DFT results

Within r2SCAN, Zr6NbZn in Fmmm, no. 69 is found to have a second-order elastic constant C11 of 140 GPa, a second-order elastic constant C12 of 92.4 GPa, a second-order elastic constant C13 of 61.3 GPa, a second-order elastic constant C22 of 118 GPa, a second-order elastic constant C23 of 88.7 GPa and a second-order elastic constant C33 of 156 GPa.

Pb5V3O12Cl in P63/m, no. 176 was studied in r2SCAN + spin-orbit coupling, where its spin splitting of the valence band equals 0.00 meV, its valence-band spin-splitting coefficient α equals 0.00 eV Å, its CB spin splitting equals 0.00 meV and its k-linear conduction-band spin-splitting coefficient equals 0.00 eV Å.

Y2Pd4InGe3 in P-4m2 was studied in r2SCAN, where its CIELAB lightness L* equals 76, its CIELAB a* equals 7, its b* equals 9 and its CIELAB chroma equals 11.

Within r2SCAN, MnPdAs2 in Pmn21, no. 31 is found to have a ΔH_f of -0.36 eV per atom.

NaAs in P212121 was studied in r2SCAN + spin-orbit coupling, where its spin splitting of the valence band equals 8 meV, its CB spin splitting equals 6 meV and its k-linear conduction-band spin-splitting coefficient equals 0.15 eV Å.

Within r2SCAN, Mg8CuAu2 in Immm, no. 71 is found to have a mean atomic volume of 19.1 A^3/atom.

Zr2Co in Immm, no. 71 was studied in r2SCAN, where its Zr 4d projected DOS at the Fermi level (states/eV per Zr atom) equals 0.88 and its Co 3d projected DOS at the Fermi level (states/eV per Co atom) equals 0.64.

(H3O)Na3(UO2)2(SeO3)4·H2O in P-1, no. 2 was studied in r2SCAN + spin-orbit coupling, where its band gap E_g including spin-orbit coupling (r2SCAN) equals 2.12 eV.

Sr3PtIn3 in C2/m, no. 12 was studied in r2SCAN, where its bulk modulus B equals 38 GPa.

Within r2SCAN+U, Ba3Fe2HfO9 in P-3m1, no. 164 is found to have a DOS at the Fermi level (SOC included) of 0.09 per eV per atom.

Pb2CuNpS5 in Cmc21, no. 36 was studied in r2SCAN, where its distance to the convex hull equals 49 meV/atom, its cohesive energy E_c equals 4.13 eV per atom, its theoretical density equals 6.84 g cm⁻³ and its formation energy with SOC equals -0.893 eV per atom.

Within r2SCAN, BaAlGe3 in Fmm2, no. 42 is found to have a magnitude of C_Q(Al) of 0.399 MHz and a position of the highest-frequency peak in the aluminum NQR spectrum of 0.109 MHz.